formula  case  theory  remark  sum of Au atomic spin populations [electrons]  sum of C atomic spin populations [electrons]  sum of Si atomic spin populations [electrons]
3C-SiC  Au on the Si site, 3C polytype, -1 charge state, S = 1, approximately C_3v symmetry  r²SCAN on HSE06 geometries  the ground state is unsure  0.41  1.40  0.19